DFT results

At the r2SCAN level, C14 HfOs2 (+0.75% uniaxial strain along [11-20]) shows a cell length a of 5.177 Å, a c of 8.517 Å, a volumetric mass density of 18.69 g/cm3, a mean distance to the closest neighbouring atom of 2.691 Å, a shortest Hf–neighbor distance in the first coordination shell of 3.020 Å and a maximum first-shell Hf–neighbour separation r_max of 3.211 Å. In experiments on unstrained HfOs2 (C14, P63/mmc), a = 5.184, c = 8.468 Å.
According to PBEsol, ordered CsSnBr1.5I1.5 (#65) (-1.5% uniaxial strain along [100], other dimensions held) has an E_strain of 1.444 meV atom⁻¹ and a uniaxial stress σ (positive in tension) of -0.751 GPa.
According to PBE, Zr3Si3N8 (#146) (-3% biaxial strain in the (0001) plane) has a calculated minimum direct band gap of 2.641 eV.
At the r2SCAN level, Ca4FeWO8 (#65) shows a largest single-site spin moment (m_max) of 3.770 μB.
At the SevenNet-l3i5 (machine-learned potential) level, RuRhCo2 (P3m1) shows a volume per atom of 13 Å³ per atom.
According to PBE+D3(BJ), In2Se (#139) has a calculated E_g of 0.0 eV.
According to PBEsol, ordered CsPbCl2.5Br0.5 (#65) (+4.5% shear strain between [010] and [100]) has an E_strain of 0.702 meV atom⁻¹ and a shear stress of 0.141 GPa.
According to PET-OMAD-S (machine-learned potential), Na4SnS4 (#114) (+2% uniaxial strain along [110]) has a volume per atom of 24 Å³ per atom.
At the HSE06@PBE level, orthorhombic SiSe2 (Ibam) shows a calculated minimum direct band gap of 2.671 eV.
At the LDA level, HgS (#63) shows an average DOS within approximately ±0.4 eV of the Fermi level of 0.393 states/eV per atom.
According to PBE, Zn3InScO6 (#160) (on the lattice of Zn3InGaO6) has a mean distance to the closest neighbouring atom of 1.987 Å and an average Sc-site bond length (5 nearest neighbors) of 2.005 Å.
According to Tersoff (force field), GeSi2 (#15) (-1.2% biaxial strain in the (001) plane) has a volume per atom of 20 Å³ per atom.
At the r2SCAN+rVV10 level, Bi3Se4 (#166) (+0.8% uniaxial strain along [1-100]) shows an average DOS within approximately ±0.2 eV of the Fermi level of 0.367 states/eV per atom and a uniaxial stress σ (positive in tension) of -0.059 GPa.
At the MACE-MPA-0 (machine-learned potential) level, ordered Na0.5Li0.5TaSe3 (#65) shows a volume per atom of 24 Å³ per atom.
According to rev-vdW-DF2, Cu2PbSnS5 (#156) (at 1 GPa) has a cell length a of 3.699 Å, a c of 14.47 Å, a volumetric mass density of 5.941 g/cm3, a mean distance to the closest neighbouring atom of 2.529 Å, a shortest Sn–neighbor distance in the first coordination shell of 2.580 Å and a maximum first-shell Sn–neighbour separation r_max of 2.754 Å.
According to PET-OMat-S (machine-learned potential), Cu2HgSiSe4 (I-4) (at 4 GPa) has a volume per atom of 22 Å³ per atom.